Computed values

WC predicts that a (001) film of Cu4Ni (approx. thickness: 11 Å, orientation: {311} (parent cubic basis), substitution: Fe for outermost Cu) has a DOS within ~0.2 eV of EF of 0.734 states/eV per atom, an electron spin polarization in an energy window around EF of -49.58 % and a maximum atom-resolved spin moment of 2.839 μ_B.

r2SCAN+rVV10 predicts that the (110) surface of CdO (Fm-3m) (9.9 Å film) has a DOS within ~0.2 eV of EF of 0.130 states/eV per atom.

DFT (LDA) gives the (100) surface of BiIn (P4/nmm) (7.3 Å thin film) (remark: doubtful) a DOS within ~0.2 eV of EF of 0.513 states/eV per atom.

DFT-PBEsol predicts that the (100) surface of Mg4PdZn (C2/m) (5.0 Å thin film) has a DOS within ~0.2 eV of EF of 0.508 states/eV per atom.